KAgTe (No. 187)
functional: r2SCAN+rVV10
net magnetic moment μ: 0.00 μB/atom